DFT results

| formula | case | functional | remark | result |
|---|---|---|---|---|
| the gas-phase protolysis ZrCl4 + CH3CH2OH → Zr(CH3CH2O)Cl3 + HCl | - | transition-state theory with Eckart tunneling on PW6B95-D3(BJ)//ωB97X-D3(BJ) | the same calculation in ωB97M-V missed its lab check on rates | log₁₀[k∞(100 °C)/(cm³ molec⁻¹ s⁻¹)] -14.5; log₁₀[k∞(200 °C)/(cm³ molec⁻¹ s⁻¹)] -14.5; log₁₀[k∞(300 °C)/(cm³ molec⁻¹ s⁻¹)] -14.4; log₁₀[k∞(400 °C)/(cm³ molec⁻¹ s⁻¹)] -14.3 |
| Si-O bond breaking by F⁻ in the water-solvated Si(CH3)(OH)2-OSiH3 cluster model of a low-dielectric-constant organosilicate | explicit solvation by 4 further H2O, 1 mol dm⁻³ etchant, by an associative mechanism | LC-ωPBE-D3(BJ)/SMD//B3LYP-D4 | this method missed its lab check | ΔG of the reactant complex vs. separated reactants (25 °C) 15.8 kJ mol⁻¹; activation free energy from the separated reactants to the first transition state (Si–F bond formation) at 25 °C 47.9 kJ mol⁻¹; G(adduct intermediate) − G(separated reactants) at 25 °C 48.2 kJ mol⁻¹; G_rel(TS2) at 25 °C (Si–O bond rupture, isolated reactants = 0) 70.8 kJ mol⁻¹; ΔG(separated reactants → product complex) at 25 °C 36.5 kJ mol⁻¹ |
| interfacial Re at coincident W(001)/TiN(001) | most stable site, solute coverage 1 atom per 0.80 nm², 8:9 coincidence cell, 45° rotation, TiN strained -0.2% and -0.2% | r²SCAN | an idealized interface, with no sites tried inside the TiN | closest Re-N separation at the solute atom 2.25 Å; closest Re-W separation at the solute atom 2.53 Å; closest Re-Ti separation at the solute atom 2.55 Å; Bader partial charge of the Re impurity atom -0.53 e; Voronoi polyhedral volume of the Re solute atom 15.9 Å³ |
| amorphous phase of In-Ga-Zn-O with 1:1:4 cation stoichiometry | O atom (bonded to 1 Ga and 4 Zn; to 1 Ga and 3 Zn without the defect; 3.39 Å from the defect) at an O vacancy holding one H (charge -1; as H on metal; the missing O was bonded to 1 Ga and 2 Zn; nearest metals Zn at 1.4 Å, Ga at 1.8 Å, Zn at 2.0 Å, Zn at 3.4 Å and In at 3.6 Å) | r²SCAN | such values missed their lab check; a learned potential made the glass; it may ionize in a larger cell; metals trap two of the electrons, and in HSE06 such forms are almost never as stable as charge +1 | nuclear quadrupole coupling constant C_Q of ¹⁷O 3.14 MHz; electric-field-gradient (EFG) asymmetry η 0.34 |
| β-Ga2O3(010), hydroxylated, terminal OH 5.8 nm⁻², bridging OH 5.8 nm⁻² | reaction O-GaMe2* + H2O2 → O-GaMe(OMe)* + H2O (oxidant's insertion; following O-H* + GaMe3 → O-GaMe2* + CH4; the grafted Ga is bonded to one O and one OH of the surface), cell cross-section 1.37 nm² parallel to the surface | transition-state theory on HSE06-D3(BJ)//r2SCAN+rVV10 | not checked against measurements | common logarithm of the rate constant in s⁻¹ for the adsorbed reactant to cross the barrier at 300 °C 0.2; common logarithm of the rate constant in s⁻¹ for the adsorbed reactant to cross the barrier at 400 °C 2.1 |
| reduced-density amorphous InGaZnO4 (ρ = 5.53 g cm⁻³) | O atom (of a hydroxyl; neighbours Ga at 1.92 Å (which has 5 O), Zn at 2.09 Å (4 O), Zn at 2.13 Å (4 O); H at 0.979 Å; 0.98 Å from the defect) at interstitial H (charge +1; as a hydroxyl; nearest metals Zn at 2.4 Å, Zn at 2.4 Å, Zn at 2.4 Å, Ga at 2.4 Å and In at 2.7 Å), 1 eV smearing, energy calibration from the experimental ZnO peak position | r2SCAN with half a core hole | not checked against measurements; a learned potential made the glass | cross section at the 1st of 2 maxima in the O K-edge NEXAFS spectrum 1.17 Mb; maximum cross-section σ_max of O K-edge absorption peak 2 of 2 1.92 Mb |
| one F atom replacing one O atom in amorphous In-Ga-Zn oxide (In:Ga:Zn atomic ratio 1:1:2) | on the O site with neighbors Zn (1.93 Å), Zn (2.01 Å), In (2.08 Å) and Zn (2.11 Å) in the pristine host | DD-PBE0 | a learned potential made the glass; not checked against measurements; one site in one model; one of its charges may have a lower form; includes a lasting rearrangement of the glass | (+/-) transition level below the conduction band 0.06 eV |
| amorphous In-Ga oxide (In:Ga = 3:1) | H atom (of a hydroxyl; nearest O at 0.984 and 2.61 Å; its O has Ga at 1.95 Å (which has 6 O), In at 2.18 Å (6 O); H at 1.48 Å) at two interstitial H from a split H2 (charge 0; as one H on metal and a hydroxyl; the metals nearest to either H are In at 1.9 Å, In at 2.4 Å, Ga at 2.4 Å, In at 2.5 Å and In at 2.9 Å) | HSE06 on r2SCAN geometries | such values missed their lab check, which had only other elements; a learned potential made the glass | C_Q(²H) 0.242 MHz; electric-field-gradient (EFG) asymmetry η 0.11 |
| 4H-SiC | substitutional Y on the Si site, k configuration on the Si sublattice, M(q = 0) = 1 μ_B, M(q = -1) = 0 μ_B | DD-r2SCAN | from an extrapolated curve; such barriers missed their lab check, and real ones can be far lower | classical hole capture barrier at charge -1 from the configuration coordinate diagram 0.20 eV |
| perovskite GdScO3 | (111) film at -2% biaxial strain, space group P21/c, pseudocubic axes a ≤ b ≤ c, single domain at 0 K and fixed strain | LDA | not checked against measurements | min. principal dielectric constant (static) 20.5; intermediate principal static dielectric constant 25.0; max. principal static k-value 25.3 |
| amorphous indium scandium oxide (In:Sc = 5:1 in atomic ratio) with interstitial hydrogen | - | r²SCAN | a learned potential made the glass; not checked against measurements; the RPA puts such levels lower in energy | site-to-site standard deviation of the charge transition level ε(+1/-1) with the -1 state restricted to the hydride 0.15 eV |
| an As dangling bond (backed by three Ga) with O in place of the As near the interface of HfO2 on GaAs(110) | 1.1 Å into the GaAs from interface 2, the lower (110) face of GaAs against HfO2 | TASK | one site in one model; the defect moves or rebonds away from this site; includes a wider rearrangement of the stack; the same calculation in HSE06 missed its lab check | 0/-2 CTL relative to the GaAs VBM 0.44 eV |